Q: What does transition-state theory on HSE06-D3(BJ)//r²SCAN+rVV10 with a ωB97M-V cluster correction give for the etch step (*O)SiF3 + HF(g) + HF(g) → *OH + HF(g) + SiF4(g) (HF breaking the last Si-O back bond, with a second HF as the proton's relay; once the site has reacted with 2 HF) on amorphous SiO2 with a surface F coverage of 4.1 nm⁻² (at the silicon atom originally bound to fluorine at 1.56, 1.57 and 1.57 Å and to oxygen at 1.60 Å, with the 1.60 Å bond being cleaved, 1.45 nm² slab model) (remark: r2SCAN+rVV10 missed its lab check on barriers; one patch of a glass that a learned potential made; one site of one small amorphous model; the surface is metastable, as it has a lower form)?
A: The log10 of the rate constant of crossing the barrier in s⁻¹ (from the adsorbed state, 25 °C) is -10.8, the log10 of the rate constant of crossing the barrier in s⁻¹ (from the adsorbed state, 250 °C) is -1.7 and the log10 of the rate constant of crossing the barrier in s⁻¹ (from the adsorbed state, 600 °C) is 3.2.

Task: estimate the HSE06 on r²SCAN geometries result for a Zn atom (neighbours O at 1.98, 1.99 and 2.08 Å; H at 1.58 Å; nearest metal Zn at 3.00 Å; 1.58 Å from the defect) at an O vacancy holding one H (charge -1; as H on metal; the missing O was bonded to 2 In and 2 Zn; nearest metals Zn at 2.1 Å, In at 2.2 Å, In at 2.3 Å, Zn at 2.8 Å and Zn at 3.0 Å) in In-Zn-O in the amorphous phase (In:Zn at. ratio 1:3) (remark: such values missed their lab check; a learned potential made the glass; it may ionize in a larger cell; metals trap two of the electrons, and in HSE06 such forms are almost never as stable as charge +1).
Answer: quadrupole coupling C_Q of ⁶⁷Zn -25.4 MHz and field-gradient asymmetry η 0.51